First-principles data

[r2SCAN+rVV10] Si20Al11.2Y7.3O49.2N12.3 glass (remark: a learned potential made the glass): density = 3.354 g/cm³, Young's modulus = 126 GPa, mean coordination of the cations = 4.59, mean bond length = 1.893 Å, formation energy = -2.78 eV/atom
[r2SCAN+rVV10] antimony-tellurium glass (32 at.% Sb and 68 at.% Te) (remark: a learned potential made the glass): density = 5.894 g/cm³, Young's modulus = 20.8 GPa, mean coordination = 2.62, mean bond length = 2.902 Å, formation energy = 0.0176 eV/atom
[r2SCAN+rVV10] amorphous Ge35S38Te27 (remark: a learned potential made the glass): density = 4.059 g/cm³, Young's modulus = 21.4 GPa, mean coordination = 2.69, mean bond length = 2.410 Å, formation energy = -0.139 eV/atom
[r²SCAN] glassy cobalt-nickel-phosphorus (68 at.% Co, 11 at.% Ni and 21 at.% P) (remark: a learned potential made the glass): density = 8.088 g/cm³, mean coordination = 11.9, mean bond length = 2.474 Å, formation energy = -0.128 eV/atom